Simulation summary

| crystal | space group | theory | result | measured |
|---|---|---|---|---|
| MnO | Pmn2_1, orthorhombic | r2SCAN | largest atomic moment 3.86 μB; magnetisation 0.00 T; lead of parallel spins over the best other order -252 meV per magnetic atom | MnO (Fm-3m): ordered moment = 4.79 μB (for Mn) |
| Ni2PdBr6 | P-3m1 | r²SCAN+rVV10 | density 5.43 g/cm³; energy above competing phases 27 meV/atom; cohesive energy 3.14 eV/atom | - |